Computed values

GGA-PBEsol run on Ac2SH4 in No. 166 finished: formation enthalpy = -1.1 eV per atom
rev-vdW-DF2 run on ZrVW in No. 74, uniaxial strain ∥ [001]: +2.4%, transverse dimensions constant finished: mean density of states in a window of roughly ±0.2 eV centred on E_F = 1.208 states/eV per atom
SevenNet-0 (machine-learned potential) run on Fe2MoTe6 in No. 12 (remark: doubtful: it includes the strain energy of another functional's geometry) finished: formation enthalpy = -0.2 eV per atom
GGA-PBEsol run on GdSn3 in No. 123, uniaxial strain ∥ [110]: -1.5%, transverse dimensions constant finished: mean density of states in a window of roughly ±0.4 eV centred on E_F = 0.830 states/eV per atom, maximum atom-resolved spin moment = 6.950 μ_B, strain energy E_s = 1.930 meV per atom, axial stress under uniaxial loading (tensile positive) = -1.671 GPa